With a mean-field microkinetic model on optB88-vdW//rev-vdW-DF2 (worse than guessing on published processes), we obtain for thermal ALD of Ru on Ru(0001) from Ru(chd)(CO)3, then O3, then H2 (doses: 10 Pa for 2 s then 100 Pa for 10 s then 100 Pa for 10 s, with 5 s purges, chd: 1,3-cyclohexadiene) (remark: this model missed its lab check; the model has no sink for the precursor's carbon, so any that stays limits growth; no sign that the precursor is stable) an ALD process window, max. temperature (50–400 °C scanned) of 75 °C.